DFT results

orthorhombic Tl$_3$Ca$_2$Cl$_7$ (Cmmm) by r2SCAN shifted to the HSE06 gap+SOC → refractive index at long wavelengths 1.89, electronic permittivity 3.58, refractive index at 589 nm 1.95, birefringence at long wavelengths 0.029, birefringence at 589 nm 0.033, Abbe number 22
trigonal YCu$_3$S$_3$ (P$\bar{3}$1m) by r2SCAN shifted to the HSE06 gap → refractive index at long wavelengths 2.82, electronic permittivity 7.95, refractive index at 589 nm 3.14, birefringence at long wavelengths 0.129, birefringence at 589 nm 0.218, onset of direct absorption at 1 per μm 2.71 eV
orthorhombic Ag$_2$ZnI$_4$ (silver tetraiodozincate) (Pmn2$_1$) by r2SCAN+rVV10 shifted to the HSE06 gap → refractive index at long wavelengths 2.13, electronic permittivity 4.54, refractive index at 589 nm 2.22, birefringence at long wavelengths 0.032, birefringence at 589 nm 0.039, Abbe number 17
rhombohedral CeGa$_3$(BO$_3$)$_4$ (R32) by r2SCAN+U shifted to the HSE06 gap → refractive index at long wavelengths 1.73, electronic permittivity 3.01, refractive index at 589 nm 1.75, birefringence at long wavelengths 0.056, birefringence at 589 nm 0.058, Abbe number 81
Pm2Hf2O7 (Fd-3m) by r2SCAN shifted to the HSE06 gap (remark: 4f levels left out) → refractive index at long wavelengths 2.00, electronic permittivity 4.00, refractive index at 589 nm 2.03, Abbe number 45, onset of direct absorption at 1 per μm 6.19 eV, computed onset above band gap 0.82 eV
triclinic Rb$_2$CdPu$_3$O$_{12}$ (P1) by r2SCAN shifted to the HSE06 gap → refractive index at long wavelengths 2.08, electronic permittivity 4.34, refractive index at 589 nm 2.26, birefringence at long wavelengths 0.111, birefringence at 589 nm 0.285, onset of direct absorption at 1 per μm 2.41 eV
HgPdP2O7 (C2/c) by r2SCAN shifted to the HSE06 gap → refractive index at long wavelengths 1.78, electronic permittivity 3.18, refractive index at 589 nm 1.81, birefringence at long wavelengths 0.072, birefringence at 589 nm 0.079, Abbe number 35
Li3Pm2YS6 (C2/m) by r2SCAN shifted to the HSE06 gap → refractive index at long wavelengths 2.33, electronic permittivity 5.45, refractive index at 589 nm 2.46, birefringence at long wavelengths 0.096, birefringence at 589 nm 0.116, Abbe number 14
monoclinic CaTi(PO$_4$)$_2$ (C2/c) by r2SCAN shifted to the HSE06 gap → refractive index at long wavelengths 1.81, electronic permittivity 3.27, refractive index at 589 nm 1.85, birefringence at long wavelengths 0.071, birefringence at 589 nm 0.083, Abbe number 28
tetragonal Rb$_2$NaHfOF$_5$ (I4mm) by r2SCAN shifted to the HSE06 gap → refractive index at long wavelengths 1.52, electronic permittivity 2.32, refractive index at 589 nm 1.54, birefringence at long wavelengths 0.072, birefringence at 589 nm 0.077, Abbe number 72
monoclinic Rb3Mg2USe6 (No. 12) by r2SCAN+rVV10 shifted to the HSE06 gap → refractive index at long wavelengths 2.30, electronic permittivity 5.30, refractive index at 589 nm 2.52, birefringence at long wavelengths 0.121, birefringence at 589 nm 0.215, onset of direct absorption at 1 per μm 2.52 eV
rhombohedral Li$_3$PaBr$_8$ (R$\bar{3}$m) by r2SCAN+rVV10 shifted to the HSE06 gap → refractive index at long wavelengths 1.93, electronic permittivity 3.72, refractive index at 589 nm 2.02, birefringence at long wavelengths 0.019, birefringence at 589 nm 0.038, onset of direct absorption at 1 per μm 2.64 eV